Calculated properties

| Formula | Symmetry | System | Method | Remark | Total spin moment ms of the cell [Bohr magnetons] | max. atomic spin moment ms [Bohr magnetons] |
|---|---|---|---|---|---|---|
| TiPt4Se8Te2 | P3m1 | neutral Te-on-Pt antisite (site 3 of 4), 45-atom cell | HSE06+D3(BJ) | - | 0.277 | 0.124 |
| pseudolyonsite (Cu3V2O8) | - | ruthenium incorporated on the vanadium sublattice, 1/4 substitution | r2SCAN meta-GGA | not the ground state; doubtful | 3 | 0.791 |
| orthorhombic CdP2 | - | nickel incorporated on the phosphorus sublattice (site 2 of 2), 1/16 substitution | DFT (PBEsol) | doubtful | 0.320 | 0.090 |
| Co1 Ge1 Li1 Zr1 | F-43m | neutral germanium on the lithium site, supercell size: 32 atoms | r2SCAN meta-GGA | - | 1 | 0.222 |